DFT results

Task: estimate the DD-PBE0 on HSE06 geometries result for antisite In on the P sublattice (InP) in cubic InP (space group F-43m) (charge 0, spin 1, about C3v symmetry, nucleus: In with 3 P at 2.56 to 2.57 Å and 1 In at 2.65 Å, 2.65 Å from the atom with the most spin) (remark: the isotropic part lacks core polarization).
Answer: isotropic ¹¹⁵In hyperfine coupling a -106 MHz and axial ¹¹⁵In hyperfine coupling b (A∥ = a + 2b) -1.05 MHz